hydroxylated monoclinic HfO2(-111) surface (2.3 terminal OH/nm², 2.3 bridging OH/nm²), N atom (in C10H31N5Ta; bonded to H, 2 C and Ta; donating an H bond to O) of reacted Ta(NMe2)5 (turned into C10H31N5Ta (with H from the slab, on Hf and O)), coverage 0.76 × 10¹⁴ cm⁻² by HSE06 ΔSCF on r2SCAN+rVV10 geometries (remark: not checked against measurements; other products may be lower) => core-level N 1s binding-energy shift (relative to N bonded to 2 C and Ta in gaseous Ta(NMe2)5, the mean over its unlike such atoms) 1.77 eV
SiHN(CH3)2* → N(CH3)2* + SiH* on Si-terminated C54-TiSi2(111) by harmonic transition-state theory on RPBE//rev-vdW-DF2 => base-10 logarithm of the forward reaction rate constant in s⁻¹ at 200 °C 3.0, base-10 logarithm of the forward reaction rate constant in s⁻¹ at 300 °C 4.6, base-10 logarithm of the forward reaction rate constant in s⁻¹ at 400 °C 5.7, log10 of the reverse rate constant in s⁻¹ at 300 °C, per site at unit coverages 9.4